Simulation summary

| formula | space group | theory | result |
|---|---|---|---|
| cubic Cs$_2$KCrBr$_6$ | Fm$\bar{3}$m | r2SCAN + SOC | orbital moments (spins along [1 1 −1], Br) 0.002 μB; orbital moments (spins along [1 −1 0], Br) 0.002 μB |
| hexagonal Ti$_2$Mn$_3$Al | P6$_3$/mmc | r2SCAN + SOC | orbital moments (spins along [110], Mn) 0.008 μB; orbital moments (spins along c, Mn) 0.008 μB |
| Ru2O5 | C2/m | r2SCAN + SOC | orbital moments (spins along [1 0 0.27], Ru) -0.008 μB; orbital moments (spins along b, Ru) -0.007 μB |
| orthorhombic Pd$_4$Au | Immm | r2SCAN + SOC | orbital moments (spins along a, Au) 0.019 μB |